Simulation summary

## glassy SnO2-ZnO-Ga2O3 (molar ratio 46:39.1:14.9)
r²SCAN results
remark: a learned potential made the glass
DC dielectric constant: 13.8

## amorphous As37Ge24Se39
r²SCAN results
remark: a learned potential made the glass
DC dielectric constant: 12.7

## glassy Hf0.46Al0.24La0.24Ti0.06O1.76
r²SCAN results
remark: a learned potential made the glass
DC dielectric constant: 19.3

## glassy Sn0.51Zn0.32In0.17O1.59
r²SCAN results
remark: a learned potential made the glass
DC dielectric constant: 14.5

## amorphous Nb51Ti27Zr22 oxide
r²SCAN results
remark: a learned potential made the glass
DC dielectric constant: 26.5

## glassy Ge0.21Si0.06Te0.21Se0.52
r²SCAN results
remark: a learned potential made the glass
DC dielectric constant: 9.23

## glassy Ta0.68Nb0.24La0.08O2.42
r²SCAN results
remark: a learned potential made the glass
DC dielectric constant: 20.2

## glassy Y0.47Al0.31Hf0.22O1.61
r²SCAN results
remark: a learned potential made the glass
DC dielectric constant: 15.7

## glassy Zn0.44Sn0.34Mg0.22O1.34
r²SCAN results
remark: a learned potential made the glass
DC dielectric constant: 13.1

## amorphous Sn53Al31Ga16 oxide
r²SCAN results
remark: a learned potential made the glass
DC dielectric constant: 12.2

## glassy Ta0.58Si0.19Ti0.16Hf0.07O2.29
r²SCAN results
remark: a learned potential made the glass
DC dielectric constant: 15.3

## glassy In0.74Zn0.26O1.37
r²SCAN results
remark: a learned potential made the glass
DC dielectric constant: 15.5